Compound & Symmetry & System & Method & Result \\
\hline
NiWO4 & P2/c & -3% biaxial strain in the (100) plane, other dimensions held & PET-OMat-S (machine-learned potential) & elastic strain energy 24.79 meV atom⁻¹; average in-plane stress (σ$_{xx}$ + σ$_{yy}$)/2 (tensile > 0) -12.61 GPa \\
Pb3CdTe4 & Imma & -0.8% biaxial strain in the (100) plane & LDA & elastic strain energy 1.761 meV atom⁻¹; average in-plane stress (σ$_{xx}$ + σ$_{yy}$)/2 (tensile > 0) -1.189 GPa \\
Pb6 Se1 Te5 & P-3m1 & [11-20] axis strained by +2%, remaining dimensions unchanged & PBEsol & elastic strain energy 3.293 meV atom⁻¹; tension-positive uniaxial stress 1.566 GPa \\
Ga1 In1 O3 & R3c & under biaxial strain of +3% in the (0001) plane, other dimensions fixed & CHGNet 0.3.0+D3(BJ) (machine-learned potential) & elastic strain energy 24.70 meV atom⁻¹; average in-plane stress (σ$_{xx}$ + σ$_{yy}$)/2 (tensile > 0) 10.69 GPa \\
B20 CoSi & P213 & +1.6% biaxial strain in the (111) plane & PBEsol & elastic strain energy 7.314 meV atom⁻¹; average in-plane stress (σ$_{xx}$ + σ$_{yy}$)/2 (tensile > 0) 6.907 GPa \\
Co6 Fe1 Pt7 & P4/mmm & under biaxial strain of -1.5% in the (001) plane, other dimensions fixed & MACE-MPA-0 (machine-learned potential) & elastic strain energy 10.72 meV atom⁻¹; average in-plane stress (σ$_{xx}$ + σ$_{yy}$)/2 (tensile > 0) -8.795 GPa \\
ZnTe & F-43m & -1.5% biaxial strain in the (001) plane, other dimensions held & Stillinger-Weber (force field) & elastic strain energy 4.633 meV atom⁻¹; average in-plane stress (σ$_{xx}$ + σ$_{yy}$)/2 (tensile > 0) -1.815 GPa \\
Ba1 Gd1 & Pm-3m & -1% (001) biaxial strain & SevenNet-0 (machine-learned potential) & elastic strain energy -1.260 meV atom⁻¹; average in-plane stress (σ$_{xx}$ + σ$_{yy}$)/2 (tensile > 0) 0.485 GPa \\
3C-silicon carbide & - & [001] axis strained by +2.4%, remaining dimensions unchanged & EDIP (force field) & elastic strain energy 7.182 meV atom⁻¹; tension-positive uniaxial stress 9.099 GPa \\
ordered Si$_{0.5}$Ge$_{0.5}$ & I-4m2 & +1% uniaxial deformation along [110] & Tersoff (force field) & elastic strain energy 0.728 meV atom⁻¹; tension-positive uniaxial stress 1.086 GPa \\
Al1 Fe1 Pt1 Rh1 & Pmmm & +2% uniaxial deformation along [010] & PET-OMat-S (machine-learned potential) & elastic strain energy 2.906 meV atom⁻¹; tension-positive uniaxial stress 3.365 GPa \\
alpha-B & R-3m & +1.5% uniaxial strain along [1-100], other dimensions held & CHGNet 0.3.0 (machine-learned potential) & elastic strain energy 1.207 meV atom⁻¹; tension-positive uniaxial stress 2.615 GPa \\